tetragonal perovskite PbTiO$_3$, $\mathrm{F_{O}}$, 1b site, CN = 1 (Ti), d$_{avg}$ = 1.76 Å by DD-RSH-CAM (remark: this method missed its lab check on levels) → emission FWHM at 300 K for hole capture in charge state 0 0.76 eV